DFT results

formula; functional; result
Ga-on-Ge defect in atomic layer 5 (site 3, next to 1 Ge and 3 Si atoms) of the Si0.5Ge0.5/amorphous Ti0.50(Si,Ge)0.50 junction, sample 4; HSE06 (VASP, unrelaxed, k points: 2); "segregation energy relative to the bulk -0.44 eV; electron SBH shift 0.914 eV"
As migration along the Si¹⁺–Si²⁺–O path at the Si(110)/SiO2 interface under -1.2% strain (model C, entry 38, Si–Si bond length 2.36 Å, Si–O–Si angle 139°); PET-MAD (a learned potential); site energy difference (final site minus initial site) 0.460 eV
a Σ9(114) grain boundary in Mo with S for its tight atom; PET-MAD (a learned potential); "segregation energy per point defect -2.24 eV; boundary energy γ 0.15 J/m^2; grain boundary excess volume 0.596 Å"
C hop via O-Si⁴⁺-O (Si(001)/SiO2 interface, model B, around site 32, ∠Si-O-Si 157°/152°, strain ε = +4.0%); HSE06 (VASP, on a learned potential's structure, mesh: 2); defect formation energy relative to the atom in c-Si 3.80 eV
Si hopping along Si⁰-Si³⁺-O at a Si(001)/SiO2 interface, model A (entry 1: Si-Si 2.39 Å, Si-O-Si 118°); r2SCAN (VASP, relaxed, arrangements: 8, force limit: 0.02, mesh: 4); defect formation energy relative to the atom in c-Si 3.59 eV
Si³⁺–Si³⁺–O jump of I in a-SiO2 with one VO (entry 3, 2.32 Å Si–Si bond, 119° Si–O–Si angle); HSE06 (CP2K, on relaxed structures, auxiliary basis: admm-tz2p); defect formation energy relative to the atom in c-Si -2.01 eV
Σ3 (111) twin boundary in iridium with silicon replacing the host atom at one spacious site per 2 boundary unit cells; r2SCAN (our DFT code, on a learned potential's structure, cutoff ev: 500, lead ang: 28, mesh ang: 28, transmission mesh ang: 130); specific resistance 0.8 fΩ m²
O2 on a monolayer of Mo on W(110), with oxygen at 3/8 ML, beside the pair; HSE06 (our DFT code); "activation barrier for dissociation of O2 0.10 eV; dissociative adsorption energy of O2 -7.30 eV; surface work function φ prior to O2 adsorption 5.05 eV"
Ge-site P impurity in the a-Ti0.62(Si,Ge)0.38 contact layer on Si0.5Ge0.5 (sample 1, site 1, coordination shell: 3 Ti, 2 Si); r2SCAN; "dopant-induced volume change ΔV -1.08 Å^3; residual energy following removal of the dopant impurity 0.00030 eV; unsigned residual change in volume following dopant removal 0.17 Å^3"
Σ = 9 (114) CSL boundary in tungsten (second configuration) doped with Cl interstitially at site 2 and substitutionally at the spacious host site; r2SCAN (our DFT code, on a learned potential's structure, coarse mesh); segregation energy per point defect -2.72 eV
sample 11 of the contact of amorphous Ti0.50Si0.50 on silicon with Si replaced by As at plane 5, site 1 (4 Si neighbours); r2SCAN (VASP, unrelaxed, k points: 2); "segregation energy relative to the bulk -0.18 eV; electron SBH shift -0.612 eV"
H2FSi–OH molecular system; CCSD(T) at the basis limit; "homolytic Si–O bond cleavage energy 5.777 eV; ΔEr (reaction with F atom) -1.173 eV; energy of reaction with the CF radical -2.199 eV"